hydrogenated a-Si containing 10 atomic percent hydrogen (represented by H$_{12}$Si$_{108}$), reaction Si-H + H2S → Si-SH + H2 of one molecule with one Si-H bond, Si–H bond of 1.5 Å selected to give a low product energy, with 1 H and 3 Si around the attacked Si and 1 Si on the leaving H / PBE0-D3(BJ) on r2SCAN+rVV10 geometries (remark: barely checked against measurements; a learned potential made the glass; other bonds change too; probably about 0.2 eV too low, to judge by coupled cluster on molecules; includes the molecule's move from another atom, where it may react more easily) / E$_{act}$ with respect to the molecule's most favorable state next to the bond: 1.96 eV
cubic Y2O3 (space group Ia-3), Ge on Y's site, charge 0, spin 1/2, on the Y site with 6 O at a mean 2.28 Å, about C3 symmetry, nucleus: Ge with 3 O at 1.89 Å, part of the defect and with the most spin / r2SCAN on HSE06 geometries (remark: this charge is never the stable one; the isotropic part lacks core polarization) / isotropic component of the germanium-73 hyperfine tensor: -916 MHz / b(⁷³Ge) (hyperfine tensor with A∥ = a + 2b): -14.1 MHz
zinc-blende gallium arsenide (space group F$\bar{4}$3m), antimony on the gallium site (Sb$_{\mathrm{Ga}}$), total magnetic moment 1 μB for q = +1 and 0 μB for q = 0 / DD-r2SCAN / (1+/0) thermodynamic transition level above the valence band edge: 1.10 eV / (1+/0) thermodynamic transition level below the conduction band edge: 0.25 eV
SiH$_{2}$I$_{2}$* → SiHI$_{2}$* + H* on Si-terminated C54-TiSi$_{2}$(111) with preadsorbed CH$_{3}$CH(CH$_{3}$)O at 4.4 nm⁻², surface cell area 1.36 nm² / harmonic transition-state theory on RPBE//rev-vdW-DF2 (remark: the surface itself rearranges; the layer rearranges into a higher form than its reference, and a lower one may exist; the layer has a lower arrangement that the search missed; counts from the reactant's rearranged layer; the top may be too high, as its layer is in a higher form than the reactant's; the search may have missed a lower arrangement of the layer) / log10(k$_{rev}$/s⁻¹) at 300 °C, per site at unit coverages: 3.2
a-HfO$_{2}$ terminated by OH at an areal density of 6.7 nm⁻², band of the Hf-O stretch of OH bonded to two Hf (mixed with the Hf-Cl stretch of Cl bonded to Hf; the lower in wavenumber of 2 such; one mode per cell) at the reacting site after the step O-HfCl3* + H2O → O-HfCl2(OH)* + HCl (earlier: HfCl4 binds at O-H and loses Cl as HCl), cell area 1.2 nm² / GGA-PBEsol (remark: such values missed their lab check in r2SCAN+rVV10; one small patch, and a learned potential made the glass; the product may have lower forms; less sure, as it couples to atoms that were held) / harmonic frequency: 326 1/cm
a-SiO$_{2}$ on a-InGaZnO$_{4}$, Ga atom (bonded to 4 O at 1.81 to 1.90 Å; 4.0 Å from the defect's centre; 3.0 Å into the amorphous InGaZnO4 from the interface) at an O vacancy with added H (charge +3; 3.0 Å into the amorphous InGaZnO4 from the interface) in a stack / PBEsol ΔSCF on HSE06 geometries (remark: atoms' shifts narrowly missed their lab check; one small model of the interface; includes a wider rearrangement of the stack; an unsure alignment; atoms move off their sites; the passivant doesn't stay bonded at the defect) / Ga 2p core-level shift with respect to the mean binding energy in the interior of a-InGaZnO$_{4}$ without the defect: -0.05 eV / initial-state contribution to the Ga 2p core-level shift relative to the mean line position inside defect-free amorphous InGaZnO$_{4}$: -0.01 eV / Ga 2p final-state shift, referenced to the mean peak position in the interior of the pristine amorphous InGaZnO$_{4}$: -0.04 eV
HfF$_{4}$(100) with an extra HfF$_{4}$ formula unit, added Hf atom (originally bonded to 6 F) carrying 4 NMe2 (the surface has 4 F fewer), 1.52 nm² surface cell / r2SCAN+rVV10 (remark: a state may be metastable) / Bader charge on Hf: 2.49 e / sum of the Bader charges of the ligands: -2.17 e / outward shift of the Hf atom: 1.38 Å / shortest surface bond of the Hf atom: 2.34 Å / number of surface bonds retained by the Hf atom: 2
non-crystalline Ga-Zn oxide of metal composition Ga:Zn = 5:1, O atom (bonded to 2 Ga and 1 Zn; 2.92 Å from the defect) at an O vacancy holding one H (charge +1; as H on metal; the missing O was bonded to 3 Ga; nearest metals Ga at 1.7 Å, Ga at 2.7 Å, Ga at 2.8 Å, Ga at 3.1 Å and Ga at 3.4 Å) / LAK on r2SCAN geometries (remark: such values missed their lab check; a learned potential made the glass; the sign means little, as η is near 1) / NQCC C_Q for ¹⁷O: 5.08 MHz
wurtzite GaN (space group P63mc), Fe on Ga's site next to interstitial N, charge +2, spin 2, about C1 symmetry, nucleus: N with 1 N at 1.18 Å, 1 Fe at 2.04 Å and 1 Ga at 2.24 Å, part of the defect, 2.04 Å from the atom with the most spin / PBEsol on HSE06 geometries (remark: may be spin-contaminated) / isotropic ¹⁴N hfcc: 2.91 MHz / axial part b of the ¹⁴N hyperfine interaction (A∥ = a$_{iso}$ + 2b): -0.58 MHz / ¹⁴N NQCC: 3.70 MHz / N↑ − N↓ in the atom's Voronoi cell: -0.041 electrons
B at the Σ13 (510)[001] symmetric tilt grain boundary in bcc W, one segregated atom for every 0.77 nm² of boundary / GGA-PBEsol (remark: the same calculation in r2SCAN missed its lab check) / minimum segregation energy over all sites, relative to an interstitial site in bulk W (negative if bound): -4.68 eV
reaction Al(Cp)* → Al* + (Cp)* on Al/Cu-terminated θ-CuAl2(101) / RPBE//rev-vdW-DF2 / activation barrier relative to the adsorbed reactant: 0.70 eV / apparent activation barrier, referenced to the gas-phase reactant: -0.43 eV
monolayer TiOBr$_{2}$ (NbOI$_{2}$ type), uniform polarization switching, lattice not relaxed, at the highest-energy point of the path / r2SCAN+rVV10 (remark: not checked against measurements) / minimum Ti–O distance for 6-fold coordinated Ti: 1.69 Å / longest Ti-O distance for 6-coordinate Ti: 2.06 Å / minimum Ti–Br distance for 6-fold coordinated Ti: 2.57 Å / longest Ti-Br distance for 6-coordinate Ti: 2.58 Å
surface reaction SiHF$_{2}$_ads → SiF$_{2}$_ads + H_ads on single-crystal Pt(111) / RPBE//rev-vdW-DF2 (remark: not checked against measurements) / ΔE of reaction with adsorbates at infinite separation: -0.92 eV
rock-salt YS (space group Fm-3m) / r2SCAN + Boltzmann transport (remark: this method missed its lab check) / phonon contribution to the electrical resistivity at 295 K: 23.6 μΩ-cm / phonon contribution to the electrical resistivity at 373 K: 30.2 μΩ-cm
bare AlN(10-10), ordered monolayer of the alcohol C8H18O (R-OH → RO* + H*, R = octyl, H* on a surface anion), 3.24 molecules per nm², 1 per cell / rev-vdW-DF2 / number of gauche dihedrals in the tail chains: 0 per cell / mean number of surface anchoring bonds: 1 per molecule / adsorbate–surface O–Al bond length: 1.75 Å
interstitial metal atom, Sc, in organosilicate low-k dielectric (SiCOH) with [CH3]/[Si] = 2/3, averaged over cells with only the lowest-energy site of each counted / PBEsol on r2SCAN geometries (remark: not checked against measurements; the glass is a bond-switching model) / (2+/1+) thermodynamic transition level above the valence band edge: 1.38 eV / (1+/0) thermodynamic transition level above the valence band edge: 4.35 eV
atomic I adsorbed on Si-terminated tetragonal MoSi$_{2}$(112) precovered with 5.6 I per nm², surface cell area 1.24 nm² / optB88-vdW//rev-vdW-DF2 (remark: the same calculation in rev-vdW-DF2 missed its lab check on clean surfaces; the surface itself rearranges; the layer rearranges into a higher form than its reference, and a lower one may exist) / binding energy to the surface (negative if bound): -1.68 eV / coverage-induced change in adsorption energy from the clean surface (positive if weaker): 1.05 eV
3rd TS for Y-O cleavage with HF$_{2}$⁻(aq) as the etching species and the YF$_{2}$(H$_{2}$O)-OY(OH)$_{2}$(H$_{2}$O) cluster standing in for Y$_{2}$O$_{3}$, 3 further explicit waters, etchant at 1 mol/L, a path on which the metal first binds the new group; at this point: Y-O breaks / B3LYP-D4/C-PCM / magnitude of the imaginary frequency ν‡: 85 1/cm
amorphous In-Zn oxide (In:Zn = 1:1), Zn atom (bonded to 4 O; 2.85 Å from the defect) at interstitial H (charge -1; as a hydroxyl; nearest metals In at 2.2 Å, Zn at 2.3 Å, Zn at 2.3 Å, Zn at 2.5 Å and Zn at 2.8 Å) / LAK on r2SCAN geometries (remark: such values missed their lab check; a learned potential made the glass; it may ionize in a larger cell; metals trap two of the electrons, and in HSE06 such forms are almost never as stable as charge +1) / C_Q(⁶⁷Zn): 21.6 MHz
molybdenum mononitride (space group Pnma), argon at an interstitial site (Ar$_{\mathrm{i}}$), Ar replaces N and the displaced N goes off-lattice (lowest-energy site), 6 Mo/9 N neighbours, vs. Ar gas / r2SCAN+rVV10 on rescaled r2SCAN geometries (remark: not checked against measurements; the defect's cell may have distorted, which slightly raises its energy; the small cell strains the interstitial, raising its energy) / energy of solution ΔE$_{sol}$ (ZPE not included): 12.67 eV / ZPE-corrected solution energy (ZPE from r2SCAN): 12.72 eV
α-cristobalite SiO$_{2}$(101) with a single-silanol density of 4.9 nm⁻², band of the Si-O stretch of OH bonded to Hf and Si (one mode per cell) at the reacting site after the step O-HfCl3* + iPrOH → O-HfCl2(OiPr)* + HCl (earlier: HfCl4 binds at O-H and loses Cl as HCl), cell area 1.6 nm² / GGA-PBEsol (remark: such values missed their lab check in r2SCAN+rVV10; another conformer than in r2SCAN+rVV10; the product may have lower forms) / harmonic frequency: 818 1/cm
Cl adatom added to Al/Ir-terminated IrAl(110) precovered with Cl at 7.8 nm⁻², surface cell area 1.02 nm² / optB88-vdW//rev-vdW-DF2 (remark: the same calculation in rev-vdW-DF2 missed its lab check on clean surfaces; the layer rearranges into a higher form than its reference, and a lower one may exist) / binding energy to the surface (negative if bound): -2.14 eV / coverage-induced change in adsorption energy from the clean surface (positive if weaker): 1.12 eV
interstitial Ni in amorphous SrTiO$_{3}$, charge state +1, ground-state site in each structural model, averaged over models / r²SCAN (remark: this method missed its lab check; a learned potential made the glass) / d$_{NN}$ of Ni: 1.88 Å
one F atom on free-standing monolayer h-BN with a single N vacancy, the relaxed defect's two sides differ, and one is called the upper, where it lands from below / r2SCAN+rVV10 / z − z$_{mid}$ (height above the sheet's mid-plane): -1.69 Å / partial charge on F (Bader): -0.86 e / PAW-sphere magnetic moment of F: 0.00 μB / shortest distance between the guest F and the B atoms of the sheet: 1.36 Å / maximal single-atom displacement in the host sheet: 1.10 Å / net magnetic moment: 0.00 μB
non-crystalline Ga-Zn oxide of metal composition Ga:Zn = 1:1, Ga atom (bonded to 4 O at 1.82 to 1.85 Å), no defects, quench #8 / HSE06 on r2SCAN geometries (remark: such values missed their lab check; a learned potential made the glass; the sign means little, as η is near 1) / ⁷¹Ga QCC (C_Q): -12.7 MHz
β-gallium oxide, titanium–calcium defect pair (Ti$_{\mathrm{Ga}}$–Ca$_{\mathrm{Ga}}$), charge state +1, total spin 1/2, Ga sites with CN = 6 (avg. Ga–O 2.00 Å) and CN = 6 (avg. 2.00 Å), point group ≈ C1 / DD-PBE0 on HSE06 geometries / total spin population on the Ca atoms: 0.00 electrons / total spin population on the Ga atoms: -0.01 electrons / total spin population on the O atoms: 1.02 electrons / total spin population on the Ti atoms: 0.00 electrons
amorphous In-Zn oxide (In:Zn = 1:5), O atom (bonded to 2 In and 2 Zn; 3.54 Å from the defect) at an O vacancy (charge +2; the missing O was bonded to 4 Zn; nearest metals Zn at 2.1 Å, Zn at 2.4 Å, Zn at 2.5 Å, Zn at 3.1 Å and Zn at 3.2 Å) / r²SCAN (remark: not checked against measurements; a learned potential made the glass; includes a lasting rearrangement of the glass; without the cell's charged background, about 0.2 eV higher per unit of positive charge; with the core hole its sign may differ) / O 1s XPS binding energy shift (initial-state approximation) referenced to the mean of all O sites in the defect-free film: 0.37 eV / initial-state ΔBE(O 1s) vs. the same atom without the defect: 0.46 eV
non-crystalline Ga-Zn oxide of metal composition Ga:Zn = 1:5, Zn atom (bonded to 4 O; 3.42 Å from the defect) at an O vacancy (charge +2; the missing O was bonded to 2 Ga and 1 Zn; nearest metals Ga at 2.1 Å, Zn at 2.6 Å, Zn at 3.0 Å, Ga at 3.3 Å and Zn at 3.4 Å) / LAK on r2SCAN geometries (remark: such values missed their lab check; a learned potential made the glass; the sign means little, as η is near 1) / C_Q(⁶⁷Zn): -10.3 MHz
intermediate in the aqueous cleavage of the In-O bond of In(OH)2(H2O)-OZn(OH)(H2O)2 (a cluster model of an oxide of In, Ga, Zn or Sn, such as IGZO or ITO) by HCl, 3 further explicit waters, etchant at 1 mol/L, its parts already together, a path on which the metal first binds the new group; at this point: with the bond whole and a new group other than water on the metal / B3LYP-D4/C-PCM / d(In–O) for the bond to the leaving group: 2.195 Å / new-bond length d(In–Cl): 2.495 Å / angle between the newly formed bond and the leaving-group bond: 170 deg
Pt$_{2}$Al$_{3}$ (space group P$\bar{3}$m1), freestanding [2$\bar{1}$$\bar{1}$0]-oriented nanowire, 1.18 nm in diameter,, periodic Al$_{17}$Pt$_{12}$ cell of 29 atoms, current parallel to the wire at 300 K, weighted by atomic-sphere projections / r²SCAN (remark: partly reconstructed from the ideal cut) / fraction of the ballistic conductance carried by undercoordinated atoms: 79.0 %
amorphous In-Ga-Zn oxide (In:Ga:Zn = 2:3:1), Zn atom (bonded to 4 O at 1.88 to 2.19 Å), defect-free, quenched sample 4 / r²SCAN (remark: such values missed their lab check; a learned potential made the glass) / C_Q(⁶⁷Zn): 33.8 MHz / asymmetry parameter of the nuclear quadrupole interaction: 0.84
pristine α-Al$_{2}$O$_{3}$(0001), etch step Br2(g) → Br (on 1 Al) + Br (on 1 O), with the surface's O-Al formed (Br2 breaking its Br-Br bond), 1.37 nm² surface cell / rev-vdW-DF2//r2SCAN+rVV10 (remark: not checked against measurements) / reaction barrier relative to the initial structure of the pathway: 0.41 eV / barrier height relative to the separated reactants: -0.35 eV / reverse barrier (from the adsorbed state): 0.41 eV